Computed values

transition-state theory on rev-vdW-DF2//r²SCAN+rVV10 predicts that the reaction [C4H9O3P]H* + HfCp(NMe2)3 → [C4H9O3P]Hf(C5H5)(NMe2)2* + HNMe2 (HfCp(NMe2)3 = (cyclopentadienyl)tris(dimethylamido)hafnium) at a full inhibitor layer of butylphosphonic acid (bound by BuPO3H2 + OH* → PC4H10O3* + H2O; 3.4 per nm²) on amorphous SiO2 with 4.1 OH per nm² (1.45 nm² cell, gas at 10 Pa) (remark: not checked against measurements; from a constrained structure, not a true saddle; one patch of a glass that a learned potential made; the slab has a lower form; the top may be a constrained point on the way into the layer; with estimated vibrations) has a log10 of the site-normalised net rate (s⁻¹) at 150 °C, parallel reactions not considered of -5.7, a log10 of the site-normalised net rate (s⁻¹) at 250 °C, parallel reactions not considered of -5.6 and a log10 of the site-normalised net rate (s⁻¹) at 350 °C, parallel reactions not considered of -5.5. transition-state theory on rev-vdW-DF2//r²SCAN+rVV10 predicts that the reaction N-[C6H12BO2]* + MoCl5 → N-MoCl4* + [C6H12BO2]Cl at a full inhibitor layer of pinacolborane (bound by HBpin + H* → BC6H12O2* + H2; 1.7 per nm²) on amorphous Si$_{3}$N$_{4}$ with 4.3×10¹⁴ cm⁻² NH$_{2}$ and 4.3×10¹⁴ cm⁻² NH (1.16 nm² periodic slab, gas held at 10 Pa) (remark: not checked against measurements; its edge-sharing tetrahedra may be unusually reactive; one patch of a glass that a learned potential made; the slab has a lower form; with estimated vibrations) has a log10 of the site-normalised net rate (s⁻¹) at 250 °C, parallel reactions not considered of -14.9, a log10 of the site-normalised net rate (s⁻¹) at 400 °C, parallel reactions not considered of -11.9 and a log10 of the site-normalised net rate (s⁻¹) at 550 °C, parallel reactions not considered of -9.9.